Calculated properties

B2 MgLa / the RPA on formation and cohesion (on r2SCAN's orbitals) / E_f (RPA): -0.145 eV/atom [expt.: formation enthalpy = -4.3 kcal/mol (298 K)]
Al2GeSe [I-42d, #122] / r²SCAN / V/N: 23.6 A^3/atom
RuGaO4 [P21/c, #14] / PBEsol+DMFT at 600 K / share of the density of states projected onto magnetic ions at the poorer gap edge in dynamical mean-field theory (0 if there is no gap or a wide band sets it): 51 %
(111) NbCuO3 surface [C2/m, #12] / r²SCAN (remark: perhaps lowered by a distortion) / E_surf: 0.62 J/m^2